Bi6Te2S (space group P-3m1) was studied in r2SCAN+D4, where its net magnetic moment μ equals 0.0 μB per atom. orthorhombic NbGaGe (space group Fdd2) was studied in r2SCAN+rVV10, where its net magnetic moment μ equals 0.0 μB per atom. Within r2SCAN, triclinic GeSi5N8 (space group P-1) is found to have a net magnetic moment μ of 0.0 μB per atom. Within r2SCAN, monoclinic Ba3FeSi2O8 (space group C2/m) is found to have a net magnetic moment μ of 0.0 μB per atom. tetragonal Ga4RhN5 (space group P-4m2) was studied in r2SCAN, where its net magnetic moment μ equals 0.0 μB per atom. Within r2SCAN+rVV10, tetragonal Ba5Sc2NbO9Br2 (space group P4mm) (remark: the magnetic order is undecided) is found to have a net magnetic moment μ of 0.0 μB per atom. Ti3W (space group P21/m) was studied in r2SCAN, where its net magnetic moment μ equals 0.0 μB per atom. Ti2CrOs3 (space group P-3m1) was studied in r2SCAN, where its net magnetic moment μ equals 0.0 μB per atom.